crystal & space group & case & method & remark & result & measured \\
\hline
ZnPtTi & Cmcm & keeping the HfPtZn lattice & r2SCAN & - & λ$_{ep}$ 1.010; mean free path of electrons at 300 K 2.683 nm & - \\
La3ScS4 & Cmmm & - & r2SCAN & - & λ$_{ep}$ 0.569; mean free path of electrons at 300 K 4.551 nm & - \\
V$_{4}$CN$_{3}$ & Cmm2 & keeping the Ta$_{4}$CN$_{3}$ lattice & PBEsol & - & λ$_{ep}$ 0.540; mean free path of electrons at 300 K 1.680 nm & - \\
GaNi$_{4}$Y & Cmmm & - & r2SCAN & - & λ$_{ep}$ 0.172; mean free path of electrons at 300 K 11.67 nm & - \\
Ir2RhZn & Pmm2 & - & r2SCAN & - & λ$_{ep}$ 0.370; mean free path of electrons at 300 K 5.577 nm & - \\
Ti4GaSn & C2/m & - & r2SCAN & - & λ$_{ep}$ 0.253; mean free path of electrons at 300 K 6.087 nm & - \\
Pd$_{3}$CoSi$_{8}$ & Cmmm & - & r2SCAN & - & λ$_{ep}$ 0.381; mean free path of electrons at 300 K 10.43 nm & - \\
ordered PdIn$_{0.5}$Al$_{0.5}$ & Fm-3m & - & r2SCAN & - & λ$_{ep}$ 0.554; mean free path of electrons at 300 K 11.44 nm & - \\
face-centered cubic aluminum & - & - & PBEsol & - & λ$_{ep}$ 0.407; mean free path of electrons at 300 K 23.05 nm & electron–phonon coupling constant = 0.4 \\
NiCoB$_{2}$ & Pmn2$_{1}$ & - & r2SCAN & - & λ$_{ep}$ 0.262; mean free path of electrons at 300 K 7.203 nm & - \\
GaPdYMg & F-43m & - & r2SCAN & doubtful: two programs disagree under PBEsol & λ$_{ep}$ 1.172 & - \\
Ir$_{2}$GeSb & Pmc2$_{1}$ & - & r2SCAN & - & λ$_{ep}$ 0.216; mean free path of electrons at 300 K 14.02 nm & - \\